DFT results

The (11-20) surface of SrIrZn2 (R-3m) (10.7 Å film) was studied in hybrid DFT (HSE06), where its work function equals 3.41 eV.